an N vacancy near the interface of Al2SiO5 on GaN(0001) (1.5 Å into the GaN from interface 1, the Ga face, (0001), of GaN against Al2SiO5, at a site bonded to 4 Ga) was studied in r2SCAN (remark: one site in one model; a metastable level in HSE06; the defect moves or rebonds away from this site; includes a wider rearrangement of the stack; not converged with the cell's size; the same calculation in HSE06 missed its lab check), where its defect transition level (+3/+2) above EV of GaN equals 2.05 eV and its defect transition level (+2/+1) above EV of GaN equals 1.55 eV.
(V_N + F) near the interface of polar-oriented GaN with overlying Si₃N₄ (Si₃N₄/GaN interface 1, gallium-polar (0001) orientation of the GaN, 1.4 Å into the GaN) was studied in TASK (remark: one site in one model; the same calculation in HSE06 missed its lab check), where its defect transition level (+2/0) above EV of GaN equals 2.34 eV.
Within HSE06, a Ga vacancy near the interface of SiO₂ on the polar faces of GaN (SiO₂/GaN interface 1, gallium-polar (0001) orientation of the GaN, 3.3 Å into the GaN) (remark: one site in one model; the defect moves or rebonds away from this site; this method missed its lab check) is found to have a defect transition level (+3/+2) above EV of GaN of 0.79 eV, a defect transition level (+3/0) above EV of GaN of 0.81 eV and a defect transition level (+2/0) above EV of GaN of 0.82 eV.
a Ga vacancy near the interface of pseudomorphic Al0.25Ga0.75N on GaN(0001) (1.6 Å into the GaN from interface 2, the N face, (000-1), of GaN against Al0.25Ga0.75N, at a site bonded to 4 N) was studied in HISS (remark: one site in one model; a metastable level in HSE06; a broken-symmetry spin state; the same calculation in HSE06 missed its lab check), where its defect transition level (+1/0) above EV of GaN equals 1.44 eV.
V_Ga near the interface of HfO₂ with the (0001) face of GaN (6.1 Å into the GaN from interface 1 (Ga-face (0001) GaN against HfO₂), site bonded to 4 N) was studied in r2SCAN (remark: one site in one model; a metastable level in HSE06; a broken-symmetry spin state; the same calculation in HSE06 missed its lab check), where its defect transition level (+1/0) above EV of GaN equals 0.09 eV.